First-principles data

Vanadium incorporated on the strontium sublattice in strontium tungsten oxide (space group C2/c, #15) (1-in-4 replacement) was studied in r2SCAN meta-GGA, where its lattice constant a equals 7.543 Å, its lattice constant b equals 11.88 Å, its lattice constant c equals 5.340 Å, its mean distance from the doped site to its 8 nearest neighbours equals 2.507 Å and its change in volume per atom equals -4.313 %.
Within r2SCAN meta-GGA, Lu substituting for Sn in Ta3Sn (space group Pm-3n) (1 in 8) is found to have a lattice constant a of 5.303 Å, a mean distance from the doped site to its 12 nearest neighbours of 2.990 Å and a change in volume per atom of 0.599 %.
Sr₅Ca₂ (space group C2/m, #12) was studied in r2SCAN meta-GGA, where its lattice constant a equals 13.32 Å, its lattice constant b equals 5.931 Å, its lattice constant c equals 9.420 Å, its density equals 2.337 g/cm³, its mean distance to the nearest neighbour equals 4.166 Å and its β of the conventional cell equals 98.22 °.
Within r2SCAN meta-GGA, MnRh₅ (space group P4/mmm, #123) is found to have a lattice constant a of 2.699 Å and a lattice constant c of 11.26 Å.